GeSi (P2₁) by MACE-MPA-0 (machine-learned potential) => mixing energy relative to Ge and Si in the P43212 structure 38.51 meV/atom